Within r2SCAN+rVV10, Mg3NP in #74 is found to have a volume per atom of 14.3 Å³ per atom.

Within DFT (r2SCAN), AgKO6Ta2 in #225 is found to have a volume per atom of 12.6 Å³ per atom.

Within DFT (r2SCAN), AsCdPSi in #24 is found to have a volume per atom of 22.6 Å³ per atom.

AlCo2Si2 in #164 was studied in DFT (r2SCAN), where its volume per atom equals 12.1 Å³ per atom.